First-principles data

β-Si3N4(0001) with surface densities of 6.0 nm⁻² for NH2 and 6.0 nm⁻² for NH, band of the scissor of NH2 bonded to Si (5 modes per cell) at the reacting site before the step Mo(CO)6 → Mo(CO)5* + CO, 1.5 nm² cell by PBEsol (remark: not checked against measurements; rough, from few k-points) -> infrared band strength per cell, summed over the two in-plane axes 61 km/mol
GaN with dual cation substitution by Ca (8.33%) and Zr (8.33%) in the layered-hexagonal (h-BN-type) phase, layers held planar, stress-free, one quasi-random Ga40Ca4Zr4N48 cell by r2SCAN (remark: the same calculation in HSE06 missed its lab check) -> calculated Eg (counting any defect levels) 1.60 eV
decomposition of surface-bound OC(O)CC(O)CFO to surface-bound OC(O)CC(O)CO and fluorine adatom on Cu(111) by rev-vdW-DF2 (remark: this method missed its lab check; a lower path, on which other bonds change too, may exist) -> intrinsic activation energy of the surface step, from the adsorbed reactant 1.22 eV
an O vacancy in a stack of amorphous Al2O3 between W(110) electrodes with 6.2 more O per nm², 9.5 Å from the electrode's outer plane at interface 2, in the amorphous Al2O3, at a site bonded to 3 Al, 8.8×10¹³ per cm² by r2SCAN (remark: one site in one model) -> charge state at the electrode Fermi level 0.00 e, Bader electrons gained by the electrode from the defect 0.01, shortest cross-vacancy Al-Al distance 2.78 Å
SiO2/Si(001) (model 2), Si dangling bond (backed by two O and one Si) (charge +1; at the interface; nearest its centre are Si at 0.0 Å, O at 1.6 Å and O at 1.6 Å) in a stack by PBEsol on HSE06 geometries (remark: atoms' shifts narrowly missed their lab check; one small model of the interface; the defect has rebonded away from its first site) -> initial-state contribution to the defect-induced Si 2p binding-energy shift ΔEB of an individual atom 3.1 Å from the defect center (algebraically higher of 2 distinct shifts at that distance) 0.41 eV, change in initial-state Si 2p binding energy caused by the defect at one atom 3.2 Å from its centre 0.34 eV, change in initial-state O 1s binding energy caused by the defect at one atom 3.5 Å from its centre 0.22 eV, change in initial-state Si 2p binding energy caused by the defect at one atom 3.8 Å from its centre 0.16 eV, change in initial-state Si 2p binding energy caused by the defect at one atom 3.9 Å from its centre 0.18 eV, defect-induced initial-state Si 2p binding-energy shift for one atom 4.0 Å from the defect center (lower-valued of 2 site types at that distance) 0.04 eV
Al3Ru2 (I4/mmm, tetragonal), vacancy on the Al sublattice, site of multiplicity 4 and symmetry 4mm by RPBE + dilute-defect thermodynamics with r2SCAN vibrations (remark: the same calculation in r2SCAN missed its lab check on diffusion in compounds; uses lower magnetic states in which it wasn't relaxed) -> log₁₀ of the thermal-equilibrium defect concentration per lattice site at 400 °C at exact stoichiometry -14.3, log10 of the equilibrium defect site fraction (per lattice site) at 400 °C, 0.2 at.% Al excess -18.6, log10 of the equilibrium defect site fraction (per lattice site) at 400 °C, 0.2 at.% Ru excess -9.9
gas-phase electron-impact dissociative ionization e + CFClBr2 → CClBr2⁺ + F + 2e by r2SCAN-D4//ωB97X-D3(BJ) -> thermodynamic threshold (T = 0 K) 12.19 eV
bare (111)-oriented rhodium surface, C atom (bonded to 3 H and C; 3.4 Å above the adsorbate-free surface's top heavy atom; one of 3 alike) of intact adsorbed Si(OEt)4, coverage 1.01 per nm² by r2SCAN ΔSCF on r2SCAN+rVV10 geometries (remark: its lab check passed, but had no case like this; the hole is probably overscreened in this small cell) -> EB(C 1s) (EF = 0, calibrated to one experimental line) 285.17 eV
Mo monomer on Ru(0001) with a quarter of the first-layer atoms replaced by Ge by transition-state theory on r2SCAN+rVV10 with PBEsol's prefactor (remark: not checked against measurements; the slab's magnetism may be an artefact; the added element's arrangement is assumed) -> site-to-site jump frequency per path along the easiest direction at 25 °C 460 s⁻¹, site-to-site jump frequency per path along the easiest direction at 100 °C 43000 s⁻¹, site-to-site jump frequency per path along the easiest direction at 250 °C 7.6e+06 s⁻¹, site-to-site jump frequency per path along the easiest direction at 400 °C 1.3e+08 s⁻¹
rutile tin dioxide (P42/mnm, tetragonal), Hf-on-Sn substitution, neutral, 1e20 defects/cm³, averaged over directions by r2SCAN + T-matrix and Boltzmann transport (remark: this method missed its lab check) -> lattice thermal conductivity reduction at 300 K 18 %, 1/κ_defective − 1/κ_pristine at 300 K 4.8 m K/kW
fluorine-passivated α-Al2O3(0001) with 10.2 fluorine atoms per nm², reaction Al(TMEDA)* + 3 F* → Al vacancy + AlF3(TMEDA)(g) (TMEDA = tetramethylethylenediamine) at a top Al atom (originally bonded to 3 F and 3 O), in a rebuilt form of the surface, 1.37 nm² cell by r2SCAN+rVV10 (remark: not checked against measurements; the starting site has a lower form; the surface has many rebuilt forms, and lower ones may exist) -> energy required for desorption of the etch product 4.98 eV
freestanding corundum-type Al2O3 (α phase, R-3c) nanosheet with (10-10) faces and a thickness of 8 cation layers, indexed on a 4.8 × 4.8 × 13.0 Å cell, 2×1 cell, bare, doped with 1 Y for Al per 123 Å² cell, dopants in the second cation layer by r2SCAN+rVV10 (remark: not checked against measurements) -> solution energy (taking up bixbyite Y2O3 and giving off corundum) -1.147 eV per Y, Δ(E_vac,near − E_vac,far) on doping (faces near to and far from the dopants) 0.09 eV